Relaxed structures from a DFT study of Al on Ga's site near the interface of pseudomorphic Al0.25Ga0.75N on GaN(0001)

They can include metastable forms and reference structures, such as a clean host or a free molecule. Learned potentials proposed many of the starting structures, and made any amorphous part.

A periodic cell (Al21Ga139N160, charge -1, net moment 1 μB), relaxed in r2SCAN:
320
Lattice="12.7344 0 0 0 11.0283 0 0 0 25.7721" pbc="T T T"
N -0.001 1.84 0.711
N 3.183 1.838 0.665
N 6.365 1.839 0.713
N 9.55 1.837 0.667
N 1.589 4.593 0.713
N 4.775 4.594 0.713
N 7.956 4.594 0.711
N 11.144 4.594 0.713
N -0.001 7.353 0.667
N 3.182 7.355 0.713
N 6.366 7.352 0.666
N 9.55 7.354 0.712
N 1.592 10.108 0.711
N 4.772 10.108 0.714
N 7.96 10.108 0.712
N 11.141 10.108 0.714
Ga 1.596 0.922 1.338
Ga 4.768 0.922 1.342
Ga 7.963 0.922 1.339
Ga 11.138 0.922 1.341
Ga 3.182 3.668 1.341
Ga 9.55 3.67 1.339
Ga 1.585 6.436 1.339
Ga 4.779 6.436 1.339
Ga 7.953 6.436 1.339
Ga 11.147 6.436 1.339
Ga 0 9.185 1.341
Ga 6.366 9.184 1.339
Ga -0.001 3.674 1.353
Ga 6.366 3.676 1.351
Ga 3.181 9.191 1.353
Ga 9.55 9.19 1.351
N 1.593 0.92 3.29
N 4.77 0.921 3.297
N 7.96 0.92 3.294
N 11.143 0.921 3.297
N -0.001 3.672 3.305
N 3.182 3.67 3.297
N 6.366 3.676 3.301
N 9.55 3.674 3.293
N 1.589 6.434 3.293
N 4.775 6.434 3.294
N 7.956 6.434 3.293
N 11.145 6.434 3.294
N 0.002 9.19 3.297
N 3.18 9.192 3.305
N 6.366 9.188 3.293
N 9.55 9.19 3.301
Ga 0.003 1.834 3.942
Ga 3.178 1.836 3.946
Ga 6.365 1.837 3.934
Ga 9.551 1.838 3.937
Ga 1.592 4.596 3.933
Ga 4.773 4.595 3.933
Ga 7.959 4.595 3.933
Ga 11.141 4.595 3.933
Ga 0 7.353 3.937
Ga 3.182 7.352 3.933
Ga 6.366 7.352 3.936
Ga 9.55 7.351 3.933
Ga 1.59 10.115 3.942
Ga 4.775 10.11 3.934
Ga 7.957 10.109 3.933
Ga 11.142 10.11 3.934
N 0.039 1.815 5.904
N 3.142 1.815 5.905
N 6.361 1.837 5.888
N 9.555 1.837 5.89
N 1.591 4.597 5.887
N 4.769 4.591 5.888
N 7.958 4.594 5.887
N 11.146 4.591 5.888
N 0.002 7.359 5.889
N 3.179 7.359 5.888
N 6.364 7.351 5.889
N 9.551 7.35 5.887
N 4.774 10.11 5.887
N 7.957 10.109 5.887
N 11.142 10.11 5.887
N 1.59 10.156 5.903
Al 1.59 0.919 6.52
Ga 4.765 0.919 6.524
Ga 7.957 0.919 6.525
Ga 11.151 0.919 6.524
Ga 0.004 3.667 6.524
Ga 3.177 3.668 6.524
Ga 6.364 3.676 6.526
Ga 9.551 3.676 6.526
Ga 1.591 6.434 6.526
Ga 4.77 6.433 6.525
Ga 7.958 6.432 6.526
Ga 11.145 6.433 6.525
Ga 0.004 9.2 6.524
Ga 3.176 9.199 6.524
Ga 6.365 9.19 6.525
Ga 9.55 9.19 6.525
N 1.591 0.919 8.425
N 4.774 0.919 8.479
N 7.958 0.919 8.479
N 11.142 0.919 8.479
N 0 3.675 8.481
N 3.182 3.676 8.479
N 6.366 3.676 8.482
N 9.55 3.676 8.48
N 1.591 6.433 8.48
N 4.773 6.433 8.479
N 7.958 6.433 8.48
N 11.142 6.433 8.479
N -0.001 9.191 8.479
N 3.182 9.191 8.481
N 6.367 9.19 8.479
N 9.55 9.19 8.482
Ga 0.006 1.832 9.106
Ga 3.175 1.834 9.104
Ga 6.365 1.836 9.116
Ga 9.551 1.838 9.114
Ga 1.592 4.596 9.116
Ga 4.772 4.595 9.117
Ga 7.959 4.595 9.117
Ga 11.142 4.595 9.116
Ga 0 7.353 9.114
Ga 3.182 7.352 9.117
Ga 6.366 7.351 9.115
Ga 9.55 7.35 9.117
Ga 1.59 10.118 9.107
Ga 4.776 10.11 9.116
Ga 7.957 10.11 9.117
Ga 11.142 10.11 9.116
N 0.002 1.833 11.066
N 3.179 1.836 11.061
N 6.365 1.835 11.073
N 9.55 1.838 11.068
N 1.593 4.596 11.073
N 4.771 4.596 11.074
N 7.96 4.596 11.074
N 11.139 4.596 11.074
N 3.182 7.35 11.074
N 9.55 7.349 11.074
N -0.001 7.352 11.068
N 6.366 7.352 11.069
N 1.588 10.114 11.066
N 4.777 10.11 11.073
N 7.955 10.11 11.074
N 11.143 10.11 11.073
Ga 1.592 0.92 11.711
Ga 4.771 0.92 11.708
Ga 7.959 0.919 11.711
Ga 11.141 0.92 11.708
Ga -0.001 3.674 11.697
Ga 3.182 3.672 11.708
Ga 6.365 3.676 11.7
Ga 9.55 3.674 11.711
Ga 1.589 6.434 11.711
Ga 4.775 6.434 11.711
Ga 7.956 6.434 11.712
Ga 11.143 6.434 11.711
Ga 0 9.189 11.708
Ga 3.181 9.191 11.697
Ga 6.366 9.188 11.711
Ga 9.55 9.19 11.7
N -0.001 3.674 13.647
N 6.366 3.675 13.649
N 3.182 9.19 13.647
N 9.55 9.189 13.649
N 1.622 0.936 13.672
N 4.742 0.937 13.671
N 7.989 0.936 13.673
N 11.111 0.937 13.671
N 3.183 3.638 13.671
N 9.55 3.639 13.673
N 1.56 6.45 13.673
N 4.805 6.45 13.673
N 7.927 6.45 13.674
N 11.173 6.45 13.673
N 0 9.154 13.671
N 6.366 9.153 13.673
Ga -0.001 1.838 14.287
Al 3.183 1.837 14.275
Ga 6.366 1.837 14.286
Al 9.55 1.837 14.274
Ga 1.59 4.593 14.286
Ga 4.774 4.594 14.286
Ga 7.958 4.594 14.287
Ga 11.142 4.594 14.286
Al -0.001 7.352 14.274
Ga 3.183 7.352 14.286
Al 6.366 7.351 14.275
Ga 9.55 7.352 14.287
Ga 1.591 10.108 14.287
Ga 4.773 10.108 14.286
Ga 7.958 10.108 14.287
Ga 11.142 10.108 14.286
N 3.182 1.837 16.169
N 9.55 1.837 16.169
N -0.001 1.873 16.245
N 6.366 1.873 16.245
N 1.559 4.576 16.245
N 4.805 4.576 16.245
N 7.927 4.576 16.246
N 11.173 4.576 16.245
N -0.001 7.351 16.169
N 3.182 7.387 16.245
N 6.366 7.351 16.17
N 9.55 7.387 16.246
N 1.622 10.09 16.245
N 4.743 10.09 16.245
N 7.989 10.09 16.245
N 11.11 10.09 16.245
Ga 1.597 0.922 16.848
Ga 4.768 0.921 16.848
Ga 7.964 0.922 16.848
Ga 11.135 0.921 16.848
Al -0.001 3.675 16.844
Ga 3.182 3.668 16.848
Al 6.366 3.675 16.844
Ga 9.55 3.668 16.848
Ga 1.584 6.436 16.847
Ga 4.78 6.436 16.848
Ga 7.952 6.436 16.848
Ga 11.148 6.436 16.848
Al 3.182 9.189 16.844
Ga 6.366 9.182 16.848
Al 9.55 9.189 16.844
Ga 12.733 9.182 16.848
N -0.001 3.675 18.736
N 6.366 3.675 18.736
N 3.183 9.189 18.736
N 9.55 9.189 18.736
N 1.624 0.937 18.806
N 4.741 0.937 18.806
N 7.991 0.937 18.806
N 11.108 0.937 18.806
N 3.183 3.636 18.806
N 9.55 3.636 18.806
N 1.558 6.451 18.805
N 4.808 6.451 18.806
N 7.925 6.451 18.806
N 11.175 6.451 18.806
N -0.001 9.151 18.806
N 6.366 9.151 18.806
Ga -0.001 1.844 19.41
Al 3.183 1.837 19.409
Ga 6.366 1.843 19.41
Al 9.55 1.837 19.409
Ga 1.585 4.591 19.41
Ga 4.78 4.591 19.41
Ga 7.952 4.59 19.41
Ga 11.147 4.591 19.41
Al -0.001 7.351 19.409
Ga 3.183 7.358 19.41
Al 6.366 7.351 19.409
Ga 9.55 7.358 19.41
Ga 1.597 10.105 19.41
Ga 4.769 10.105 19.41
Ga 7.964 10.105 19.41
Ga 11.136 10.105 19.41
N 3.183 1.837 21.297
N 9.55 1.837 21.297
N -0.001 7.351 21.297
N 6.366 7.351 21.297
N -0.001 1.875 21.368
N 6.366 1.875 21.368
N 1.558 4.575 21.368
N 4.807 4.575 21.368
N 7.925 4.575 21.368
N 11.174 4.575 21.368
N 3.182 7.389 21.368
N 9.55 7.389 21.368
N 1.624 10.089 21.368
N 4.741 10.089 21.368
N 7.991 10.089 21.368
N 11.108 10.089 21.368
Ga 1.597 0.922 21.972
Ga 4.768 0.922 21.973
Ga 7.965 0.922 21.973
Ga 11.135 0.922 21.973
Al -0.001 3.675 21.973
Ga 3.182 3.667 21.973
Al 6.366 3.675 21.973
Ga 9.55 3.667 21.973
Ga 1.584 6.436 21.973
Ga 4.781 6.436 21.973
Ga 7.951 6.436 21.972
Ga 11.148 6.436 21.973
Al 3.182 9.189 21.973
Ga 6.366 9.182 21.973
Al 9.55 9.189 21.973
Ga 12.733 9.181 21.973
N 1.626 0.939 23.928
N 4.739 0.938 23.928
N 7.993 0.939 23.928
N 11.106 0.938 23.928
N 3.182 3.635 23.928
N 9.55 3.635 23.928
N -0.001 3.676 23.864
N 6.366 3.675 23.865
N 1.556 6.453 23.929
N 4.809 6.453 23.928
N 7.923 6.453 23.928
N 11.177 6.453 23.928
N -0.001 9.149 23.928
N 6.366 9.149 23.929
N 3.183 9.19 23.865
N 9.55 9.19 23.865
Ga -0.001 1.842 24.533
Al 3.183 1.837 24.541
Ga 6.366 1.842 24.534
Al 9.55 1.837 24.542
Ga 1.587 4.592 24.534
Ga 4.778 4.592 24.533
Ga 7.954 4.592 24.533
Ga 11.146 4.592 24.533
Al -0.001 7.352 24.542
Ga 3.183 7.356 24.533
Al 6.366 7.351 24.541
Ga 9.55 7.356 24.533
Ga 1.595 10.106 24.533
Ga 4.77 10.106 24.534
Ga 7.962 10.106 24.533
Ga 11.138 10.106 24.534

A periodic cell (Al21Ga139N160), relaxed in r2SCAN:
320
Lattice="12.7344 0 0 0 11.0283 0 0 0 25.7721" pbc="T T T"
N -0.001 1.84 0.713
N 3.183 1.838 0.668
N 6.365 1.84 0.715
N 9.55 1.838 0.669
N 1.589 4.594 0.716
N 4.775 4.594 0.715
N 7.956 4.594 0.714
N 11.144 4.594 0.715
N -0.001 7.353 0.669
N 3.182 7.355 0.715
N 6.366 7.352 0.668
N 9.55 7.354 0.714
N 1.592 10.109 0.713
N 4.772 10.109 0.716
N 7.96 10.108 0.714
N 11.141 10.109 0.716
Ga 1.596 0.922 1.338
Ga 4.768 0.923 1.341
Ga 7.963 0.922 1.339
Ga 11.138 0.923 1.341
Ga 3.182 3.669 1.341
Ga 9.55 3.67 1.339
Ga 1.585 6.436 1.339
Ga 4.779 6.436 1.339
Ga 7.953 6.436 1.339
Ga 11.147 6.436 1.339
Ga 0 9.186 1.341
Ga 6.366 9.184 1.339
Ga -0.001 3.675 1.353
Ga 6.366 3.676 1.351
Ga 3.181 9.191 1.353
Ga 9.55 9.19 1.351
N 1.592 0.92 3.292
N 4.769 0.922 3.299
N 7.96 0.921 3.296
N 11.142 0.922 3.299
N -0.001 3.673 3.306
N 3.182 3.671 3.299
N 6.366 3.676 3.302
N 9.55 3.674 3.295
N 1.589 6.434 3.295
N 4.775 6.434 3.296
N 7.956 6.435 3.295
N 11.144 6.434 3.296
N 0.001 9.19 3.299
N 3.179 9.193 3.306
N 6.365 9.188 3.295
N 9.55 9.19 3.302
Ga 0.003 1.835 3.942
Ga 3.178 1.836 3.945
Ga 6.365 1.838 3.933
Ga 9.55 1.839 3.936
Ga 1.591 4.596 3.933
Ga 4.772 4.595 3.933
Ga 7.959 4.596 3.932
Ga 11.141 4.595 3.933
Ga 0 7.353 3.936
Ga 3.182 7.353 3.933
Ga 6.366 7.352 3.936
Ga 9.55 7.351 3.932
Ga 1.59 10.115 3.942
Ga 4.775 10.11 3.933
Ga 7.957 10.11 3.932
Ga 11.142 10.11 3.933
N 0.038 1.815 5.904
N 3.143 1.815 5.906
N 6.361 1.837 5.888
N 9.555 1.838 5.89
N 1.591 4.597 5.887
N 4.769 4.592 5.888
N 7.958 4.594 5.887
N 11.146 4.592 5.888
N 0.002 7.359 5.89
N 3.179 7.359 5.888
N 6.365 7.351 5.889
N 9.551 7.35 5.888
N 4.774 10.11 5.887
N 7.958 10.109 5.887
N 11.142 10.11 5.887
N 1.59 10.156 5.904
Al 1.59 0.919 6.52
Ga 4.765 0.92 6.523
Ga 7.957 0.919 6.524
Ga 11.151 0.92 6.523
Ga 0.004 3.667 6.523
Ga 3.177 3.668 6.523
Ga 6.364 3.676 6.525
Ga 9.551 3.677 6.525
Ga 1.591 6.434 6.525
Ga 4.77 6.433 6.524
Ga 7.958 6.433 6.524
Ga 11.145 6.433 6.524
Ga 0.005 9.2 6.523
Ga 3.177 9.199 6.523
Ga 6.365 9.191 6.524
Ga 9.551 9.19 6.524
N 1.59 0.919 8.424
N 4.774 0.919 8.477
N 7.957 0.919 8.478
N 11.142 0.919 8.477
N -0.001 3.676 8.48
N 3.182 3.676 8.478
N 6.366 3.677 8.481
N 9.55 3.677 8.479
N 1.591 6.434 8.478
N 4.773 6.433 8.478
N 7.958 6.433 8.479
N 11.142 6.433 8.478
N -0.001 9.191 8.477
N 3.182 9.191 8.48
N 6.366 9.19 8.478
N 9.549 9.19 8.48
Ga 0.006 1.833 9.105
Ga 3.175 1.834 9.103
Ga 6.365 1.837 9.115
Ga 9.551 1.838 9.113
Ga 1.592 4.596 9.115
Ga 4.772 4.595 9.115
Ga 7.959 4.596 9.116
Ga 11.141 4.595 9.115
Ga -0.001 7.354 9.113
Ga 3.182 7.353 9.115
Ga 6.366 7.352 9.113
Ga 9.55 7.351 9.116
Ga 1.589 10.119 9.106
Ga 4.776 10.11 9.115
Ga 7.957 10.11 9.116
Ga 11.142 10.11 9.115
N 0.002 1.834 11.063
N 3.18 1.837 11.058
N 6.366 1.836 11.071
N 9.55 1.838 11.066
N 1.593 4.597 11.07
N 4.772 4.596 11.071
N 7.96 4.597 11.072
N 11.14 4.596 11.071
N 9.55 7.35 11.071
N -0.001 7.353 11.066
N 3.182 7.35 11.071
N 6.366 7.352 11.066
N 1.588 10.114 11.064
N 4.777 10.111 11.07
N 7.956 10.111 11.071
N 11.144 10.111 11.07
Ga 1.592 0.92 11.71
Ga 4.771 0.921 11.707
Ga 7.959 0.92 11.71
Ga 11.141 0.921 11.707
Ga -0.001 3.675 11.696
Ga 3.182 3.673 11.707
Ga 6.366 3.676 11.699
Ga 9.55 3.675 11.71
Ga 1.589 6.434 11.71
Ga 4.775 6.434 11.71
Ga 7.956 6.434 11.71
Ga 11.143 6.434 11.71
Ga 0 9.19 11.707
Ga 3.181 9.192 11.696
Ga 6.366 9.189 11.71
Ga 9.55 9.191 11.699
N 6.366 3.676 13.646
N 12.733 3.675 13.644
N 3.181 9.191 13.644
N 9.55 9.191 13.646
N 1.622 0.937 13.669
N 4.742 0.938 13.668
N 7.989 0.937 13.67
N 11.111 0.938 13.668
N 3.182 3.64 13.668
N 9.549 3.641 13.67
N 1.56 6.451 13.67
N 4.805 6.451 13.67
N 7.927 6.451 13.67
N 11.172 6.451 13.67
N -0.001 9.155 13.668
N 6.366 9.155 13.67
Ga -0.001 1.839 14.286
Al 3.182 1.838 14.274
Ga 6.366 1.839 14.286
Al 9.55 1.838 14.273
Ga 1.59 4.595 14.285
Ga 4.774 4.595 14.286
Ga 7.957 4.595 14.287
Ga 11.142 4.595 14.286
Al -0.001 7.353 14.273
Ga 3.182 7.353 14.286
Al 6.366 7.352 14.274
Ga 9.55 7.353 14.287
Ga 1.591 10.11 14.286
Ga 4.773 10.11 14.285
Ga 7.958 10.109 14.287
Ga 11.142 10.11 14.285
N 3.183 1.838 16.168
N 9.55 1.838 16.167
N -0.001 1.874 16.243
N 6.366 1.874 16.243
N 1.56 4.577 16.242
N 4.805 4.577 16.243
N 7.927 4.577 16.243
N 11.173 4.577 16.243
N -0.001 7.353 16.167
N 3.182 7.389 16.242
N 6.366 7.352 16.168
N 9.55 7.388 16.243
N 1.622 10.092 16.243
N 4.743 10.092 16.242
N 7.989 10.092 16.243
N 11.111 10.092 16.242
Ga 1.597 0.923 16.848
Ga 4.768 0.923 16.848
Ga 7.964 0.923 16.848
Ga 11.135 0.923 16.848
Al -0.001 3.676 16.843
Ga 3.182 3.669 16.848
Al 6.366 3.676 16.843
Ga 9.55 3.669 16.848
Ga 1.584 6.437 16.847
Ga 4.78 6.437 16.848
Ga 7.952 6.437 16.848
Ga 11.148 6.437 16.848
Al 3.182 9.191 16.843
Ga 6.366 9.184 16.848
Al 9.55 9.191 16.843
Ga 12.733 9.184 16.848
N 6.366 3.676 18.735
N 12.733 3.676 18.735
N 3.182 9.19 18.735
N 9.549 9.191 18.735
N 1.624 0.938 18.805
N 4.741 0.938 18.805
N 7.991 0.939 18.805
N 11.108 0.938 18.805
N 3.182 3.638 18.805
N 9.55 3.638 18.805
N 1.557 6.452 18.804
N 4.807 6.453 18.805
N 7.925 6.452 18.805
N 11.175 6.453 18.805
N 6.366 9.152 18.805
N 12.733 9.152 18.805
Ga -0.001 1.845 19.41
Al 3.183 1.838 19.409
Ga 6.366 1.845 19.41
Al 9.55 1.838 19.409
Ga 1.585 4.592 19.41
Ga 4.78 4.592 19.41
Ga 7.952 4.592 19.41
Ga 11.147 4.592 19.41
Al -0.001 7.352 19.409
Ga 3.182 7.359 19.41
Al 6.366 7.352 19.409
Ga 9.55 7.359 19.41
Ga 1.596 10.106 19.41
Ga 4.768 10.106 19.41
Ga 7.963 10.106 19.41
Ga 11.136 10.106 19.41
N 3.183 1.838 21.298
N 9.55 1.838 21.298
N -0.001 7.352 21.298
N 6.366 7.352 21.299
N -0.001 1.876 21.368
N 6.366 1.876 21.368
N 1.558 4.576 21.368
N 4.807 4.576 21.368
N 7.925 4.576 21.368
N 11.174 4.576 21.368
N 3.182 7.39 21.368
N 9.55 7.391 21.368
N 1.623 10.091 21.368
N 4.741 10.09 21.368
N 7.991 10.091 21.369
N 11.108 10.09 21.368
Ga 1.597 0.923 21.973
Ga 4.768 0.923 21.973
Ga 7.964 0.923 21.973
Ga 11.135 0.923 21.973
Al -0.001 3.676 21.974
Ga 3.182 3.669 21.973
Al 6.366 3.676 21.974
Ga 9.55 3.669 21.973
Ga 1.584 6.437 21.974
Ga 4.781 6.437 21.973
Ga 7.951 6.437 21.973
Ga 11.148 6.437 21.973
Al 3.182 9.19 21.974
Ga 6.366 9.183 21.973
Al 9.55 9.191 21.974
Ga 12.733 9.183 21.973
N 1.625 0.939 23.93
N 4.739 0.939 23.93
N 7.993 0.94 23.93
N 11.107 0.939 23.93
N 3.182 3.636 23.93
N 9.55 3.636 23.93
N -0.001 3.676 23.867
N 6.365 3.676 23.867
N 1.556 6.453 23.931
N 4.809 6.454 23.93
N 7.923 6.453 23.93
N 11.177 6.454 23.93
N 3.182 9.191 23.867
N 6.365 9.15 23.93
N 9.55 9.191 23.867
N 12.733 9.15 23.93
Ga -0.001 1.843 24.533
Al 3.183 1.838 24.542
Ga 6.366 1.842 24.534
Al 9.55 1.838 24.543
Ga 1.587 4.593 24.534
Ga 4.777 4.593 24.534
Ga 7.954 4.593 24.533
Ga 11.146 4.593 24.534
Al -0.001 7.353 24.543
Ga 3.182 7.357 24.534
Al 6.366 7.352 24.542
Ga 9.55 7.357 24.533
Ga 1.594 10.107 24.533
Ga 4.77 10.107 24.534
Ga 7.962 10.107 24.533
Ga 11.138 10.107 24.534

A periodic cell (Al21Ga139N160, charge +1, net moment 1 μB), relaxed in r2SCAN:
320
Lattice="12.7344 0 0 0 11.0283 0 0 0 25.7721" pbc="T T T"
N 0 1.84 0.713
N 3.183 1.838 0.668
N 6.366 1.839 0.714
N 9.551 1.838 0.669
N 1.59 4.593 0.715
N 4.776 4.594 0.714
N 7.957 4.594 0.713
N 11.145 4.594 0.714
N 0 7.353 0.669
N 3.183 7.355 0.714
N 6.367 7.352 0.668
N 9.551 7.354 0.713
N 1.593 10.108 0.713
N 4.773 10.109 0.715
N 7.96 10.108 0.713
N 11.141 10.109 0.715
Ga 1.597 0.922 1.335
Ga 4.769 0.922 1.338
Ga 7.965 0.922 1.336
Ga 11.14 0.923 1.338
Ga 0.001 3.674 1.35
Ga 3.184 3.668 1.338
Ga 6.368 3.676 1.347
Ga 9.552 3.67 1.335
Ga 1.587 6.436 1.336
Ga 4.781 6.436 1.336
Ga 7.955 6.436 1.335
Ga 11.149 6.436 1.336
Ga 0.002 9.185 1.338
Ga 3.183 9.191 1.349
Ga 6.368 9.184 1.335
Ga 9.552 9.19 1.347
N 1.592 0.92 3.29
N 4.769 0.922 3.297
N 7.959 0.921 3.294
N 11.142 0.922 3.297
N 3.181 3.671 3.297
N 6.365 3.676 3.3
N 9.549 3.674 3.293
N 12.733 3.673 3.304
N 1.588 6.434 3.293
N 4.774 6.434 3.294
N 7.955 6.435 3.293
N 11.144 6.434 3.294
N 0.001 9.191 3.297
N 3.179 9.192 3.304
N 6.365 9.188 3.293
N 9.55 9.19 3.3
Ga 0.001 1.835 3.941
Ga 3.176 1.836 3.944
Ga 6.363 1.837 3.932
Ga 9.549 1.839 3.935
Ga 1.589 4.596 3.932
Ga 4.771 4.595 3.932
Ga 7.957 4.596 3.931
Ga 11.139 4.595 3.932
Ga 3.18 7.353 3.932
Ga 6.364 7.352 3.935
Ga 9.548 7.351 3.931
Ga 12.732 7.354 3.935
Ga 1.588 10.115 3.941
Ga 4.773 10.11 3.932
Ga 7.955 10.11 3.931
Ga 11.14 10.11 3.932
N 0.038 1.815 5.902
N 3.144 1.815 5.903
N 6.362 1.837 5.886
N 9.555 1.837 5.888
N 1.591 4.596 5.885
N 4.769 4.591 5.886
N 7.958 4.594 5.885
N 11.146 4.592 5.886
N 0.002 7.359 5.888
N 3.18 7.358 5.886
N 6.365 7.35 5.887
N 9.551 7.35 5.885
N 4.775 10.109 5.885
N 7.958 10.109 5.885
N 11.142 10.11 5.885
N 1.591 10.155 5.902
Al 1.591 0.919 6.521
Ga 4.766 0.919 6.524
Ga 7.959 0.919 6.525
Ga 11.153 0.92 6.524
Ga 0.005 3.667 6.524
Ga 3.179 3.667 6.524
Ga 6.366 3.676 6.526
Ga 9.553 3.676 6.526
Ga 1.593 6.433 6.526
Ga 4.772 6.432 6.525
Ga 7.96 6.432 6.526
Ga 11.146 6.433 6.525
Ga 0.006 9.2 6.524
Ga 3.178 9.198 6.524
Ga 6.367 9.19 6.525
Ga 9.553 9.19 6.525
N 1.589 0.919 8.423
N 4.773 0.919 8.476
N 7.957 0.92 8.476
N 11.141 0.919 8.476
N 3.181 3.676 8.476
N 6.365 3.677 8.479
N 9.549 3.677 8.476
N 12.733 3.676 8.478
N 1.59 6.434 8.476
N 4.772 6.433 8.476
N 7.957 6.433 8.476
N 11.141 6.433 8.476
N 3.182 9.191 8.478
N 6.366 9.19 8.476
N 9.549 9.19 8.478
N 12.733 9.192 8.476
Ga 0.005 1.833 9.109
Ga 3.173 1.834 9.106
Ga 6.363 1.837 9.118
Ga 9.549 1.838 9.116
Ga 1.59 4.597 9.118
Ga 4.77 4.595 9.118
Ga 7.957 4.596 9.119
Ga 11.14 4.596 9.118
Ga 3.18 7.353 9.119
Ga 6.364 7.352 9.117
Ga 9.548 7.351 9.119
Ga 12.732 7.354 9.116
Ga 1.588 10.119 9.109
Ga 4.774 10.11 9.118
Ga 7.955 10.11 9.119
Ga 11.141 10.111 9.118
N 0.002 1.834 11.062
N 3.179 1.837 11.057
N 6.365 1.836 11.07
N 9.55 1.839 11.065
N 1.593 4.597 11.069
N 4.771 4.596 11.07
N 7.96 4.597 11.07
N 11.139 4.597 11.07
N 9.55 7.35 11.07
N -0.001 7.353 11.065
N 3.182 7.35 11.07
N 6.366 7.352 11.065
N 1.588 10.114 11.062
N 4.777 10.111 11.069
N 7.955 10.111 11.07
N 11.143 10.111 11.069
Ga 1.593 0.92 11.714
Ga 4.772 0.921 11.711
Ga 7.96 0.92 11.714
Ga 11.142 0.921 11.711
Ga 0 3.675 11.7
Ga 3.182 3.673 11.711
Ga 6.366 3.676 11.703
Ga 9.55 3.675 11.714
Ga 1.59 6.434 11.714
Ga 4.776 6.434 11.714
Ga 7.957 6.434 11.715
Ga 11.144 6.434 11.714
Ga 0.001 9.19 11.711
Ga 3.182 9.192 11.7
Ga 6.366 9.189 11.714
Ga 9.551 9.191 11.703
N 6.365 3.677 13.646
N 12.733 3.676 13.644
N 3.181 9.191 13.644
N 9.549 9.191 13.646
N 1.621 0.938 13.669
N 4.742 0.938 13.668
N 7.988 0.938 13.67
N 11.111 0.938 13.668
N 3.182 3.64 13.667
N 9.549 3.641 13.67
N 1.559 6.451 13.669
N 4.805 6.452 13.67
N 7.926 6.452 13.67
N 11.172 6.452 13.67
N -0.001 9.155 13.668
N 6.365 9.155 13.67
Al 3.182 1.838 14.277
Ga 6.365 1.839 14.29
Al 9.55 1.838 14.277
Ga 12.733 1.839 14.29
Ga 1.59 4.595 14.289
Ga 4.773 4.595 14.29
Ga 7.957 4.595 14.291
Ga 11.142 4.595 14.29
Ga 3.182 7.353 14.29
Al 6.365 7.353 14.277
Ga 9.549 7.353 14.29
Al 12.733 7.353 14.276
Ga 1.59 10.11 14.29
Ga 4.773 10.11 14.289
Ga 7.957 10.11 14.29
Ga 11.141 10.11 14.289
N 3.183 1.838 16.169
N 9.55 1.838 16.169
N -0.001 1.874 16.244
N 6.366 1.874 16.244
N 1.56 4.577 16.243
N 4.805 4.578 16.244
N 7.927 4.577 16.244
N 11.172 4.578 16.244
N -0.001 7.353 16.169
N 3.182 7.389 16.244
N 6.366 7.353 16.169
N 9.55 7.388 16.244
N 1.622 10.092 16.244
N 4.743 10.092 16.243
N 7.989 10.092 16.244
N 11.111 10.092 16.243
Ga 1.597 0.923 16.85
Ga 4.768 0.923 16.85
Ga 7.964 0.923 16.85
Ga 11.135 0.923 16.85
Al -0.001 3.676 16.846
Ga 3.182 3.669 16.85
Al 6.366 3.676 16.846
Ga 9.55 3.669 16.85
Ga 1.585 6.437 16.849
Ga 4.78 6.437 16.85
Ga 11.148 6.437 16.85
Ga -0.001 9.184 16.85
Al 3.182 9.191 16.846
Ga 6.366 9.184 16.85
Al 9.55 9.191 16.846
Ga 7.952 6.437 16.85
N 6.366 3.676 18.737
N 12.733 3.676 18.737
N 3.182 9.191 18.737
N 9.549 9.191 18.737
N 1.623 0.939 18.806
N 4.741 0.938 18.806
N 7.991 0.939 18.806
N 11.108 0.938 18.806
N 3.182 3.638 18.806
N 9.55 3.638 18.806
N 1.558 6.452 18.806
N 4.807 6.453 18.806
N 7.925 6.452 18.807
N 11.174 6.453 18.806
N 6.366 9.152 18.806
N 12.733 9.152 18.806
Al 3.182 1.838 19.409
Ga 6.366 1.845 19.41
Al 9.55 1.838 19.409
Ga 12.733 1.845 19.41
Ga 1.585 4.592 19.41
Ga 4.78 4.592 19.41
Ga 7.952 4.592 19.41
Ga 11.147 4.592 19.41
Al -0.001 7.353 19.409
Ga 3.182 7.359 19.41
Al 6.366 7.353 19.409
Ga 9.55 7.359 19.41
Ga 1.596 10.106 19.41
Ga 4.768 10.106 19.41
Ga 7.963 10.106 19.41
Ga 11.136 10.106 19.41
N 3.183 1.838 21.3
N 9.55 1.838 21.3
N -0.001 7.352 21.3
N 6.366 7.352 21.3
N -0.001 1.876 21.37
N 6.366 1.876 21.37
N 1.558 4.576 21.37
N 4.807 4.576 21.37
N 7.925 4.576 21.37
N 11.175 4.576 21.37
N 3.183 7.39 21.37
N 9.55 7.39 21.37
N 1.624 10.091 21.37
N 4.742 10.09 21.37
N 7.991 10.091 21.37
N 11.109 10.09 21.37
Ga 1.597 0.923 21.97
Ga 4.768 0.923 21.971
Ga 7.965 0.923 21.971
Ga 11.136 0.923 21.971
Al -0.001 3.676 21.972
Ga 3.183 3.669 21.971
Al 6.366 3.676 21.972
Ga 9.55 3.669 21.971
Ga 1.585 6.437 21.971
Ga 4.781 6.437 21.971
Ga 7.952 6.437 21.97
Ga 11.148 6.437 21.971
Ga -0.001 9.183 21.971
Al 3.183 9.19 21.972
Ga 6.366 9.183 21.971
Al 9.55 9.19 21.972
N 1.625 0.939 23.93
N 4.739 0.939 23.931
N 7.992 0.94 23.931
N 11.107 0.939 23.931
N 3.182 3.636 23.931
N 9.55 3.636 23.931
N -0.001 3.676 23.868
N 6.365 3.676 23.868
N 1.556 6.453 23.931
N 4.808 6.453 23.931
N 7.923 6.453 23.93
N 11.176 6.453 23.931
N 3.182 9.19 23.868
N 6.365 9.15 23.931
N 9.55 9.191 23.868
N 12.733 9.15 23.931
Al 3.182 1.838 24.538
Ga 6.365 1.842 24.529
Al 9.55 1.838 24.538
Ga 12.733 1.842 24.528
Ga 1.587 4.593 24.529
Ga 4.777 4.593 24.529
Ga 7.954 4.593 24.528
Ga 11.145 4.593 24.529
Ga 3.182 7.357 24.529
Al 6.365 7.352 24.538
Ga 9.549 7.356 24.528
Al 12.733 7.353 24.538
Ga 1.594 10.107 24.528
Ga 4.77 10.108 24.529
Ga 7.961 10.107 24.528
Ga 11.138 10.108 24.529
